crystal & space group & case & theory & shortest He-Al distance [Å] & shortest He-N distance [Å] \\
\hline
AlN$_2$Ti & I4$_1$/amd & He in an interstitial position, another low site, He next to 1 Al and 2 N, 0.95 Å from the nearest ideal Al site & r2SCAN & 1.48 & 1.83 \\